Crystal & Symmetry & Case & Theory & Remark & Result \\
\hline
RbWF6 & R-3 & - & r2SCAN+rVV10 & doubtful: the cells may be in different spin or electronic states, so their differences needn't come from the stated change & density of states within about 0.2 eV of the Fermi level 1.902 states/eV per atom \\
In3AsSb2 & No. 156 & - & DFT-PBEsol & - & density of states within about 0.2 eV of the Fermi level 0.048 states/eV per atom \\
BaAuCu & P-6m2 & - & vdW-DF2 & - & density of states within about 0.2 eV of the Fermi level 0.337 states/eV per atom; mean Fermi velocity 6.326 10⁵ m/s \\
LaNiSi2 & No. 160 & - & DFT-PBEsol & - & density of states within about 0.2 eV of the Fermi level 0.566 states/eV per atom; mean Fermi velocity 3.528 10⁵ m/s; Drude plasma energy (mean over directions) 3.542 eV; Drude plasma energy (in the basal plane) 3.806 eV; Drude plasma energy (along c) 2.942 eV; resistivity times mean free path, ρλ (mean over directions) 17.56 10⁻¹⁶ Ω m² \\
Ag3TiAl4 & No. 123 & - & LDA (VWN) & - & density of states within about 0.2 eV of the Fermi level 0.445 states/eV per atom \\
InSeH & No. 2 & constrained to the AuSeH lattice & HSEsol & - & density of states within about 0.2 eV of the Fermi level 0.253 states/eV per atom \\
VMoS2Se2 & P-6m2 & - & DFT (LDA) & - & density of states within about 0.2 eV of the Fermi level 0.634 states/eV per atom; spin polarisation near the Fermi level -11.25 %; largest spin moment on one atom 0.235 μB \\
Co3Ga2Ge & No. 65 & shear strain of +3.6% between the [100] and [001] directions & DFT-PBEsol & - & density of states within about 0.2 eV of the Fermi level 0.488 states/eV per atom; spin polarisation near the Fermi level 37.79 %; largest spin moment on one atom 0.532 μB; energy relative to the unstrained cell 4.180 meV/atom; shear stress 3.199 GPa \\
Y6In2O & No. 225 & - & DFT-PBEsol & - & density of states within about 0.2 eV of the Fermi level 0.833 states/eV per atom; shear modulus (Hill average) 38.05 GPa; Young's modulus (Hill average) 95.94 GPa; elastic constant C11 109.6 GPa; elastic constant C12 45.42 GPa; elastic constant C44 42.65 GPa \\
Ti4AuSiN2 & P-6m2 & - & mBEEF & - & density of states within about 0.2 eV of the Fermi level 0.407 states/eV per atom \\
RhCu2In & No. 123 & [001] axis strained uniaxially by +2.4% & TM & - & density of states within about 0.2 eV of the Fermi level 0.235 states/eV per atom; mean Fermi velocity 6.891 10⁵ m/s; energy relative to the unstrained cell 2.760 meV/atom; uniaxial stress, positive in tension 3.269 GPa \\
YRh2GeAs & No. 107 & - & DFT-PBEsol & - & density of states within about 0.2 eV of the Fermi level 0.558 states/eV per atom; shear modulus (Hill average) 63.51 GPa; Young's modulus (Hill average) 166.8 GPa; elastic constant C11 221.6 GPa; elastic constant C12 89.04 GPa; elastic constant C13 123.0 GPa \\
CoNi3S4 & No. 215 & - & optB88-vdW+SOC & - & density of states within about 0.2 eV of the Fermi level 0.844 states/eV per atom; largest spin moment on one atom 0.888 μB; largest orbital moment on one atom, in size 0.007 μB \\
YMgAl & No. 189 & - & DFT-r2SCAN & - & density of states within about 0.2 eV of the Fermi level 0.521 states/eV per atom \\
NiAs-type titanium monosulphide & - & shear strain of +3% between the [11-20] and [1-100] directions & DFT-r2SCAN & - & density of states within about 0.2 eV of the Fermi level 0.583 states/eV per atom; mean Fermi velocity 2.736 10⁵ m/s; energy relative to the unstrained cell 1.753 meV/atom; shear stress 1.587 GPa \\
Hf2GaN & No. 194 & +1.5% strain along the [1-100] axis, no transverse cell relaxation & GAM & doubtful & density of states within about 0.2 eV of the Fermi level 0.330 states/eV per atom \\